{"compound": "SrTiO3 (amorphous)", "system": "reaction Sr-O + NH3 → Sr-NH2 + H-O of one molecule with one Sr-O bond, at one typical 2.5 Å bond of the attacked SrO8 unit, leaving-group O attached to 1 Ti and 3 Sr, its other bonds at 94°, 106° and 114° to this one", "method": "r2SCAN+rVV10", "remark": "this method missed its lab check on reaction energies; a learned potential made the glass; other bonds change too; the search is unsure in glasses with a metal", "free energy of reaction (each gas at 1 bar, 25 °C) [eV]": 1.90, "free energy of reaction (each gas at 1 bar, 400 °C) [eV]": 2.51, "free energy of reaction (each gas at 1 bar, 900 °C) [eV]": 3.27}
{"compound": "AlH(CH3)2 on Al-terminated RuAl(100) with 11.2 preadsorbed CO per nm²", "system": "slab cell with a surface area of 1.07 nm²", "method": "optB88-vdW//rev-vdW-DF2", "remark": "the same calculation in rev-vdW-DF2 missed its lab check on clean surfaces; an adsorbed state may be short-lived", "adsorption energy (negative if bound) [eV]": -0.43}
{"compound": "amorphous phase of In-Ga-Zn-O with 2:1:1 cation stoichiometry", "system": "19 O atoms (those within 4 Å of the defect) at an O vacancy with one H 3.4 Å away (charge -1; as H on metal; the missing O was bonded to 3 In and 1 Zn; the metals nearest to the vacant site are Ga at 1.6 Å, In at 1.7 Å, In at 2.4 Å, Zn at 3.0 Å and In at 3.6 Å)", "method": "r2SCAN", "remark": "not checked against measurements; a learned potential made the glass; metals trap two of the electrons, and in HSE06 such forms are almost never as stable as charge +1; without the cell's charged background, about 0.2 eV higher per unit of positive charge", "mean initial-state O 1s binding-energy shift (relative to the same atoms without the defect) [eV]": -0.05}
{"compound": "reaction Ti(Cp)* → Ti(cyclo[CCHCHCHCH])* + H* on Si/Ti-terminated Ti5Si3(0001)", "method": "r2SCAN+rVV10//rev-vdW-DF2", "remark": "the same calculation in rev-vdW-DF2 missed its lab check; run without spin, with rev-vdW-DF2's change with spin added", "activation barrier from the adsorbed reactant [eV]": 0.84}
{"compound": "monoclinic HfO2", "space_group": "P21/c", "system": "Sc on Hf's site next to interstitial Cu, charge -1, spin 1/2, about C1 symmetry, nucleus: Hf with 7 O at 2.08 to 2.26 Å and 1 Cu at 2.68 Å, 2.68 Å from the atom with the most spin", "method": "HSE06", "remark": "hardly checked against measurements for such a metal; this charge is never the stable one; the orbital term is left out, and may be large; the isotropic part lacks core polarization", "isotropic ¹⁷⁷Hf hyperfine coupling a [MHz]": -2.99, "axial ¹⁷⁷Hf hyperfine coupling b (A∥ = a + 2b) [MHz]": 3.70}
{"compound": "atomic F on the Si/Ti-terminated C54-TiSi2(131) surface", "system": "axes a < b < c, the most weakly bound atom of an adsorbed layer of 5.4 F atoms/nm² (4 per cell), with the others left on the surface, most stable site", "method": "rev-vdW-DF2", "vibrational frequency of F in the fixed host (lowest of three modes) [cm⁻¹]": 134, "vibrational frequency of F in the fixed host (middle of three modes) [cm⁻¹]": 192, "vibrational frequency of F in the fixed host (highest of three modes) [cm⁻¹]": 459}
{"compound": "gas-phase dissociative ionization e⁻ + LaCp2H → LaCp2⁺ + H + 2 e⁻", "method": "r2SCAN-D4//ωB97X-D3(BJ)", "remark": "not checked against measurements", "thermochemical threshold energy at 0 K [eV]": 7.48}
{"compound": "gaseous ScF3", "system": "name: scandium trifluoride", "method": "binary-encounter-Bethe (BEB) theory on G0W0 levels//ωB97X-D3(BJ)", "remark": "not checked against measurements", "total electron-impact ionization cross section at 15 eV [Å²]": 0.0559, "total electron-impact ionization cross section at 20 eV [Å²]": 1.30, "total electron-impact ionization cross section at 30 eV [Å²]": 3.29, "total electron-impact ionization cross section at 50 eV [Å²]": 5.41, "total electron-impact ionization cross section at 70 eV [Å²]": 6.39, "total electron-impact ionization cross section at 100 eV [Å²]": 6.86}
{"compound": "CH3OH* → CH3O* + H* on Mo(321) precovered with 10.8 F/nm²", "system": "slab cell with a surface area of 1.11 nm²", "method": "harmonic transition-state theory on rev-vdW-DF2", "remark": "this method missed its lab check on clean surfaces' barriers; any barrier to entering the layer is left out", "log10 of the reaction probability per collision from the gas (300 °C, if the layer doesn't block it)": -2.2}
{"compound": "the aqueous cleavage of the Si-Si bond of Si(OH)3-SiH2PH2 (a cluster model of phosphorus-doped silicon) by water", "system": "3 further explicit waters, in pure water, associative path", "method": "ωB97M-V/C-PCM//B3LYP-D4", "remark": "this method missed its lab check; the change with temperature is unreliable", "log10 of the Eyring rate per bond in s⁻¹ (80 °C, in pure water)": -3.4, "log10 of the Eyring rate per bond in s⁻¹ (160 °C, in pure water)": -2.1}
{"compound": "amorphous phase of In-Ga-Zn-O with 5:1:6 cation stoichiometry", "system": "O atom (bonded to 1 In, 1 Ga and 1 Zn at 1.80 to 2.08 Å), quenched, defect-free, sample ID 5", "method": "r2SCAN with semicore states", "remark": "such values missed their lab check; a learned potential made the glass", "quadrupole coupling C_Q of ¹⁷O [MHz]": 4.61}
{"compound": "pristine (11-20) facet of AlN", "system": "reaction AlCl3(g) → AlCl2* + Cl* (dissociative adsorption; AlCl2 goes to the N atom and Cl to the Al atom) at two bonded surface atoms (bare Al and bare N), A_cell = 1.07 nm²", "method": "r2SCAN+rVV10", "remark": "this method missed its lab check on barriers", "activation barrier (from the adsorbed state) [eV]": 3.01, "transition-state energy (relative to the separated reactants) [eV]": -0.87, "reverse barrier (from an intermediate) [eV]": 2.94}
{"compound": "SiH3Cl on the Si-terminated (110) surface of Mo3Si precovered with 17.7 F/nm²", "system": "slab cell with a surface area of 1.35 nm²", "method": "r2SCAN+rVV10//rev-vdW-DF2", "remark": "the same calculation in rev-vdW-DF2 missed its lab check on clean surfaces; the surface itself rearranges", "adsorption energy (negative if bound) [eV]": -0.28}
{"compound": "Cu substituting for Ni at the Σ5 (210)[001] symmetric tilt grain boundary in fluorite NiSi2", "system": "most stable site, one solute atom per 1.30 nm²", "method": "r2SCAN", "shortest Cu-Si distance from the solute [Å]": 2.33, "shortest Cu-Ni distance from the solute [Å]": 2.39, "Bader charge of the Cu solute [e]": -0.10, "Voronoi volume of the Cu solute [Å³]": 13.4}
{"compound": "Pd in place of one Ta atom 3.7 Å below the N-terminated ε-TaN(10-11) surface", "method": "rev-vdW-DF2", "remark": "this method missed its lab check on pure metals; metastable, as a structure with a displaced host atom lies over 1 eV lower", "substitution energy (Pd taken from solid Pd, Ta returned to solid Ta) [eV]": 5.24}
{"compound": "BH2N(C(CH3)(NCH3))(CH3) adsorbed on Ni(111)", "method": "detailed balance with unit sticking on optB88-vdW//rev-vdW-DF2", "remark": "the same calculation in rev-vdW-DF2 missed its lab check on binding energies; a lower, chelated state may have been missed", "log10 of the desorption rate constant in s⁻¹ (300 °C)": -0.4, "log10 of the desorption rate constant in s⁻¹ (400 °C)": 2.5}